Formula & Symmetry & System & Functional & Remark & Result \\
\hline
a-Ta2O5 (4.7 OH/nm²) & - & reaction O-H* + Hf(NMe2)4 → O-Hf(NMe2)3* + HNMe2 (Hf(NMe2)4 = tetrakis(dimethylamido)hafnium) at a full inhibitor layer of (dimethylamino)trimethylsilane (bound by SiMe3(NMe2) + H* → SiC3H9* + C2H7N; 3.9 per nm²), less one molecule per cell,, 1.27 nm² periodic slab model & r²SCAN+rVV10 & an unconfirmed saddle; one patch of a glass that a learned potential made; the slab has a lower form & reacting H-N distance at the transition state 1.03 Å; reacting Hf-O distance at the transition state 3.30 Å; reacting O-H distance at the transition state 1.86 Å; reacting Hf-N distance at the transition state 2.27 Å \\
non-crystalline CaMgSi2O6 & - & reaction Si-O + H2O → Si-OH + H-O of one molecule with one Si-O bond, at one 1.62 Å bond picked as typical, with the attacked Si bonded to 4 O, and the leaving O to 1 Si and 2 Ca at angles of 94° and 108° to the bond, with the molecule beside it, before it reacts & r²SCAN+rVV10 & a learned potential made the glass; other bonds change too & distance from the attacked Si to the leaving O 1.61 Å; distance from the attacked Si to the molecule's O 3.30 Å; distance from the molecule's O to the transferred H 0.97 Å; distance from the leaving O to the transferred H 3.70 Å \\
α-Al2O3 & R-3c & H_i–F_O pair, charge +1, spin 1/2, about C1 symmetry, nucleus: O with 4 Al at 1.87 to 1.97 Å and 1 H at 2.06 Å, 2.06 Å from the atom with the most spin & HSE & this charge is never the stable one & net p spin on the atom (in its PAW sphere) 0.039 electrons \\
gas-phase dissociation IrCp(CO)(NCMe)⁺ → IrCp(NCMe) + CO⁺ & - & NCMe: acetonitrile & ωB97M-V//ωB97X-D3(BJ) & not checked against measurements & dissociation energy at 0 K 10.91 eV \\